Calculated properties

We ran r²SCAN+rVV10 on the reaction Si-H* + TiBr4 → Si-TiBr3* + HBr on Si(100) (2×1) reconstructed surface with every dimer atom capped by one H (supercell area of 1.18 nm²) and found that its product-state length of the newly formed Ti–Si bond is 2.53 angstrom.